Computed values

We ran r2SCAN+rVV10 on the reaction O-H* + MoO2Cl2 → O-MoO2Cl* + HCl at a full inhibitor layer of acetic acid (bound by AcOH + OH* → C2H3O2* + H2O; 3.4 per nm²), less one molecule per cell, on amorphous SiO2 with 4.1×10¹⁴ OH/cm² (A = 1.45 nm² per cell) (remark: an unconfirmed saddle; one patch of a glass that a learned potential made; the slab has a lower form) and found that its QTAIM charge of the reacting O atom at the transition state is -1.43 e, its QTAIM charge of the reacting H atom at the transition state is 0.52 e, its QTAIM charge of the reacting Mo atom at the transition state is 2.61 e and its QTAIM charge of the reacting Cl atom at the transition state is -0.57 e.